First-principles data

[r²SCAN+U] PbMnTeO6 (P312): total magnetic moment per atom = 0.00 μ_B/atom
[r²SCAN+rVV10] GaAsTe2 (R-3m): total magnetic moment per atom = 0.00 μ_B/atom
[r2SCAN] ErGaO3 (P63cm) (remark: 4f moments left out): total magnetic moment per atom = 0.00 μ_B/atom
[r²SCANh] TbPdAs (Pnma, #62) (remark: 4f moments left out): total magnetic moment per atom = 0.00 μ_B/atom